Simulation summary

CaRu2AsP (space group I4mm), 99Ru Mössbauer spectrum; r2SCAN; Ru Mössbauer isomer shift with respect to ruthenium metal -0.51 mm/s; e²qQ for Ru 0.19 mm/s; Vzz(Ru) 2.49 ×10²¹ V/m²; asymmetry parameter of the electric field gradient at Ru 0.89
Ti4RhCu (space group Cmmm); r2SCAN; reflectance dip wavelength 690 nm; reflectance at the dip 60 %
Cs2PdBr3Cl (space group Amm2); r2SCAN+rVV10; Pd–Cl nearest-neighbor distance 2.34 Å; Pd–Br nearest-neighbor distance 2.44 Å; Cs–Cl nearest-neighbor distance 3.49 Å
C8H10Br3Cu2NO2 (space group P-1); r2SCAN+rVV10; Vzz(N) -1.56 ×10²¹ V/m²; asymmetry parameter of the electric field gradient at N 0.03; magnitude of CQ(N) 0.772 MHz; maximum nitrogen nuclear quadrupole resonance (NQR) frequency 0.585 MHz
YPt5Ge (space group P4/mmm); r2SCAN; number of electrons in occupied 4p states per Ge atom 2.8; normalized first moment of the occupied Ge 4p projected density of states about EF -4.77 eV
YCuOTe (space group P4/nmm); r2SCAN; hole effective mass in the ab plane 0.39 m0; effective hole mass along the crystallographic c axis 2.4 m0
BaIn4Ga3 (space group P4/mmm); r2SCAN; Vzz(Ba) 1.07 ×10²¹ V/m²; asymmetry parameter of the electric field gradient at Ba 0.00; magnitude of CQ(Ba) 6.08 MHz; maximum barium nuclear quadrupole resonance (NQR) frequency 3.04 MHz; Vzz(In) -6.44 ×10²¹ V/m²; asymmetry parameter of the electric field gradient at In 0.13
Mg3(BO3)(OH)2F (space group Pm); r2SCAN; E_form -2.59 eV/atom
Ba5As2O2 (space group Ima2); r2SCAN+rVV10; number of electrons in occupied 5p states per Ba atom 5.9; barium 5p band centre (filled states only, valence band top at zero) -12.81 eV; number of electrons in occupied 4s states per As atom 1.8; arsenic 4s band centre (filled states only, valence band top at zero) -8.70 eV; number of electrons in occupied 4p states per As atom 4.8; arsenic 4p band centre (filled states only, valence band top at zero) -0.75 eV
Co3Pd (space group I4/mmm); r2SCAN; reflectance at a wavelength of 450 nm 65 %; reflectance at a wavelength of 550 nm 62 %; reflectance at a wavelength of 633 nm 67 %; reflectance at a wavelength of 650 nm 67 %
Cs2Cu2PaSe4 (space group C2/m); r2SCAN+rVV10; electron mass 5° off the c-axis 0.73 m0; electron effective mass along b 1.3 m0; electron effective mass at 5° from the normal to the bc plane 9.0 m0
TlHoF6 (space group R-3); r2SCAN; electron effective mass 0.84 m0
Ca2Ir3PtGa4 (space group P-4m2); r2SCAN; shear modulus μ 35.4 GPa; E-modulus 97.5 GPa; Poisson ratio 0.38; ρ 10.3 g/cc; incompressibility K 130 GPa; elastic anisotropy (universal index) 0.25
RaPb2(CO3)2F2 (space group R-3m); HSE06; calculated direct gap Eg^dir 5.42 eV; calculated fundamental gap including spin–orbit effects 5.00 eV; calculated direct gap Eg,dir with spin-orbit coupling included 5.03 eV
Fe2VTe3 (space group P21/m); r2SCAN+rVV10; size of the spin moment per vanadium atom with spin-orbit interaction included 1.92 μB
C13H18BrNO (space group P21); r2SCAN+rVV10; electron effective mass 7.60 m0